DFT results

We ran r2SCAN+rVV10 on an isolated Ru adatom on Ta(110) whose top layer contains Sn at a fraction of 1/4 (remark: the added element's arrangement is assumed) and found that its nearest-neighbor Ta distance at the lowest-energy site is 2.46 Å, its adatom height at the lowest-energy site, relative to the outermost atom of the clean surface is 1.27 Å, its net Bader charge at the lowest-energy adsorption site is -0.89 e and its adatom local spin magnetic moment, magnitude, by Hirshfeld analysis at the energetically most favourable site is 0.00 μ_B.
When a single adatom of Ru on the W(110) substrate capped with one pseudomorphic Ta layer is calculated with r2SCAN+rVV10 (remark: the added element's arrangement is assumed), the nearest-neighbor Ta distance at the lowest-energy site is 2.42 Å, the adatom height at the lowest-energy site, relative to the outermost atom of the clean surface is 1.81 Å, the net Bader charge at the lowest-energy adsorption site is -0.95 e and the adatom local spin magnetic moment, magnitude, by Hirshfeld analysis at the energetically most favourable site is 0.00 μ_B.
When one Sn atom adsorbed on the Ta-terminated side of a clean θ-TaN(0001) slab is calculated with rev-vdW-DF2, the nearest-neighbor Ta distance at the lowest-energy site is 2.92 Å, the adatom height at the lowest-energy site, relative to the outermost atom of the clean surface is 2.36 Å, the net Bader charge at the lowest-energy adsorption site is -0.18 e and the adatom local spin magnetic moment, magnitude, by Hirshfeld analysis at the energetically most favourable site is 0.00 μ_B.